Calculated properties

When orthorhombic Ni5PtAl6 (space group Cmmm) is calculated with r²SCAN, the number of 3d electrons per nickel atom in filled states is 9.0, the Ni 3d-band center vs. E_F (occupied states) is -2.33 eV, the number of 5d electrons per platinum atom in filled states is 9.1, the Pt 5d-band center vs. E_F (occupied states) is -4.88 eV, the number of 3p electrons per aluminum atom in filled states is 2.4 and the Al 3p-band center vs. E_F (occupied states) is -4.70 eV.
When rhombohedral Ti6InC (space group R-3) is calculated with r²SCAN (remark: metallic, and in good metals electrons carry most of the heat), the ratio of bulk to shear moduli (K/G) is 1.97, the longitudinal elastic wave velocity (v_l) is 6.32 km s⁻¹, the transverse acoustic velocity is 3.48 km s⁻¹, the average speed of sound is 3.88 km s⁻¹, the Debye temperature is 455 K and the κ_ph,min is 1.1 W/mK.
We ran r²SCAN on monoclinic KBiP4O12 (space group P2_1) and found that its mean Bader atomic volume of potassium is 19.6 Å3, its mean Bader atomic volume of bismuth is 16.4 Å3, its mean Bader atomic volume of phosphorus is 2.9 Å3 and its mean Bader atomic volume of oxygen is 16.3 Å3.
We ran r²SCAN shifted to the HSE06 gap on KS2O3 (space group Cc) and found that its threshold energy for direct absorption of 1 per micrometer is 5.15 eV, its theoretical absorption onset relative to the band gap is 0.04 eV, its threshold energy for direct absorption of 10 per micrometer is 5.39 eV, its optical absorption coefficient for vertical transitions at a wavelength of 589 nm is 0.00 per μm and its ideal PCE at 0.5 μm absorber thickness (direct transitions only) is 0.0 %.
When Ca3Au3Zn (space group C2/m) is calculated with r²SCAN, the electric field gradient V_zz at Zn is 2.94 ×10²¹ V/m², the Zn quadrupolar asymmetry parameter η_Q is 0.32, the absolute value of eQV_zz/h at the zinc nucleus is 8.66 MHz and the Zn NQR frequency ν_NQR (highest line) is 2.55 MHz.
When tetragonal VFeZn (space group I4mm) is calculated with r²SCAN, the reflectivity at 450 nm is 53 %, the reflectivity at 550 nm is 55 %, the reflectivity at 633 nm is 55 % and the reflectivity at 650 nm is 55 %.
We ran r²SCAN on tetragonal SrAg4Al4 (space group I4/m) and found that its density of electronic states at ε_F is 0.18 per eV per atom.
When cubic Cs2AgHoCl6 (space group Fm-3m) is calculated with r²SCAN+rVV10, the ΔE(VB1–VB2) is 0.00 eV.
When orthorhombic Y3ScZn2 (space group Pmc2_1) is calculated with r²SCAN, the shear modulus is 33.9 GPa, the Young's modulus is 85.0 GPa, the Poisson's coefficient ν is 0.25, the density is 5.01 g/cm3, the bulk modulus under hydrostatic loading is 57.5 GPa and the universal anisotropy is 0.23.
We ran r²SCAN+U on orthorhombic SrCa3Mn3TiO12 (space group Amm2) and found that its mean Bader atomic volume of strontium is 14.7 Å3, its mean Bader atomic volume of calcium is 11.6 Å3, its mean Bader atomic volume of manganese is 6.3 Å3, its mean Bader atomic volume of titanium is 6.3 Å3 and its mean Bader atomic volume of oxygen is 11.7 Å3.
When CsAg3ZrSe4 (space group P-43m) is calculated with r²SCAN+rVV10, the conduction-band effective mass is 0.31 m_0.
When hexagonal Mg3Rh2AuIn3 (space group P-62m) is calculated with r²SCAN, the reflectivity at 450 nm is 47 %, the reflectivity at 550 nm is 48 %, the reflectivity at 633 nm is 56 % and the reflectivity at 650 nm is 57 %.
We ran r²SCAN on LaY2Mg (space group Immm) and found that its La 5d PDOS at E_F (states/eV/La atom) is 1.37, its La 4f PDOS at E_F (states/eV/La atom) is 0.17 and its Y 4d PDOS at E_F (states/eV/Y atom) is 1.39.
When orthorhombic FrTlS (space group Pnma) is calculated with r²SCAN+rVV10, the shortest Tl–S bond length is 2.84 angstrom and the shortest Fr–S bond length is 3.57 angstrom.
We ran r²SCAN on tetragonal LaYRh4Ge4 (space group P4/mmm) and found that its average Bader charge of La is 1.56 e, its average Bader charge of Y is 1.78 e, its average Bader charge of Rh is -0.67 e and its average Bader charge of Ge is -0.16 e.
When orthorhombic Sc3Ti2Zn3 (space group Immm) is calculated with r²SCAN, the number of 3d electrons per scandium atom in filled states is 2.1, the Sc 3d-band center vs. E_F (occupied states) is -1.50 eV, the number of 3d electrons per titanium atom in filled states is 3.0, the Ti 3d-band center vs. E_F (occupied states) is -1.14 eV, the number of 3d electrons per zinc atom in filled states is 9.9 and the Zn 3d-band center vs. E_F (occupied states) is -7.28 eV.
We ran r²SCAN on HfIrPt (space group Cmcm) and found that its density of states at the Fermi level with spin-orbit coupling is 0.58 per eV per atom and its SOC-corrected cohesive energy is 6.81 eV per atom.
When Hf2IrB2 (space group P4/mbm) is calculated with r²SCAN, the ρλ figure of merit along the worst transport axis is 23.7 ×10⁻¹⁶ Ω m².
When Y2CBi (space group P63/mmc) is calculated with r²SCAN, the absolute value of eQV_zz/h at the bismuth nucleus is 807 MHz and the Bi NQR frequency ν_NQR (highest line) is 135 MHz.
We ran HSE on rhombohedral Sr4NiRe2O12 (space group R-3m) and found that its max. abs. magnetic moment per Ni atom (within atomic spheres) is 1.73 μ_B.
When orthorhombic SrIn (space group Pmma) is calculated with r²SCAN, the number of 5s electrons per indium atom in filled states is 1.6, the In 5s-band center vs. E_F (occupied states) is -5.23 eV, the number of 5p electrons per indium atom in filled states is 2.7 and the In 5p-band center vs. E_F (occupied states) is -1.35 eV.
When orthorhombic IrAu2Zn3 (space group Cmmm) is calculated with r²SCAN, the reflectivity at 450 nm is 50 %, the reflectivity at 550 nm is 59 %, the reflectivity at 633 nm is 65 % and the reflectivity at 650 nm is 66 %.
We ran r²SCAN on orthorhombic CuNi3Sn2S8 (space group Imm2) and found that its abs(m_spin) on Ni (SOC) is 1.13 μ_B and its total spin moment (SOC included) is 1.00 μB per formula unit.
When cubic Ca6ZrO8 (space group Fm-3m) is calculated with r²SCAN+SOC, the CB spin-splitting coefficient α is 0.00 eV Å.
When cubic MgHfPtZn (space group F-43m) is calculated with HSE, the theoretical bandgap is 0.0 eV.
When orthorhombic URuB4 (space group Cmmm) is calculated with r²SCAN, the mean Bader atomic volume of uranium is 16.6 Å3, the mean Bader atomic volume of ruthenium is 13.4 Å3 and the mean Bader atomic volume of boron is 7.8 Å3.
We ran r²SCAN+U on KBa2CeF8 (space group I-4m2) and found that its cell volume per atom is 18 Å³ per atom.
When tetragonal Sc12NiIn3 (space group P4/mmm) is calculated with r²SCAN, the density of electronic states at ε_F is 0.82 per eV per atom.
When tetragonal FeRh2Pt (space group P4/mmm) is calculated with r²SCAN, the interband contribution to ε_2 at 3 eV is 16 and the interband contribution to ε_2 at 5 eV is 5.2.
When Y3TeO7 (space group Cmcm) is calculated with r²SCAN, the visible light transmittance of a 10 nm film is 95 %, the hyperbolic window width is 0.70 eV and the average interband dielectric loss factor ε″ over the 800–2500 nm band is 0.01.
We ran r²SCAN on hexagonal Y2RhSi3 (space group P6/mmm) and found that its unscreened free-electron (Drude) plasma energy is 3.56 eV, its lowest of the three principal unscreened plasma energies is 3.33 eV, its lowest plasmon frequency is 16.64 eV, its percentage of solar radiation absorbed by an opaque slab is 49 %, its visible light transmittance of a 10 nm film is 26 % and its hyperbolic window width is 0.00 eV.
When Sr2CuO2Se (space group P4/mmm) is calculated with r²SCAN, the electron effective mass in the ab plane is 0.72 m_0 and the c-axis electron effective mass is 10 m_0.